Calculated properties

hexagonal InPt$_{2}$ (P6$_{3}$/mmc, #194), -2% biaxial strain in the (0001) plane by WC -> electronic DOS in a window of about ±0.2 eV centered on the Fermi energy 0.269 states/eV per atom, strain energy 18.90 meV/atom, average in-plane normal stress (+ tensile, − compressive) -9.385 GPa
orthorhombic Al$_{6}$AgPtRu$_{2}$ (Amm2, #38) by DFT-HSE06 -> electronic DOS in a window of about ±0.2 eV centered on the Fermi energy 0.112 states/eV per atom
WC-type RuB, at 4.5 GPa by rSCAN -> electronic DOS in a window of about ±0.2 eV centered on the Fermi energy 0.263 states/eV per atom, Fermi-surface average of v$_{F}$ 6.988 10⁵ m/s
MgAuSb (F-43m), +2% biaxial strain in the (001) plane by DFT-r2SCAN -> electronic DOS in a window of about ±0.2 eV centered on the Fermi energy 0.137 states/eV per atom, strain energy 4.844 meV/atom, average in-plane normal stress (+ tensile, − compressive) 1.657 GPa